| compound | symmetry | system | functional | remark | result |
|---|---|---|---|---|---|
| NaBaSF | P4/nmm | +3.6% uniaxial strain along [001], other dimensions held | r²SCAN | without LO-TO splitting | highest Γ-point phonon frequency 313 cm⁻¹ |
| In<sub>3</sub>Rh<sub>2</sub>La<sub>3</sub> | P-62m | keeping the Sc<sub>3</sub>Rh<sub>2</sub>In<sub>3</sub> lattice | HSE | - | computed VBM–CBM gap 0.00 eV |
| AgYOSe | R-3m | - | MACE-MPA-0 (machine-learned potential) | - | G<sub>VRH</sub> 31.57 GPa; Hill Young's modulus E<sub>H</sub> 83.01 GPa; elastic stiffness constant C<sub>11</sub> 108.8 GPa; elastic stiffness constant C<sub>12</sub> 57.63 GPa; elastic stiffness constant C<sub>13</sub> 59.26 GPa; elastic stiffness constant C<sub>33</sub> 102.9 GPa |
| WY<sub>2</sub>N<sub>4</sub> | Fddd | keeping the La<sub>2</sub>WN<sub>4</sub> lattice | DSH | - | computed VBM–CBM gap 2.73 eV |
| GaZr<sub>3</sub> | Pm-3m | - | HSE | - | computed VBM–CBM gap 0.00 eV |
| CdSrCs<sub>2</sub>Cl<sub>6</sub> | Fm-3m | - | optB88-vdW | - | average volume per atom 32.6 Å^3/atom |
| NaAlSe2S | Cm | - | PET-OMAD-S (machine-learned potential) | - | lowest zone-center optical phonon frequency (negative if imaginary) -173.5 cm⁻¹ |
| CsNaTe | F-43m | - | r²SCAN | - | formation energy -1.02 eV atom⁻¹ |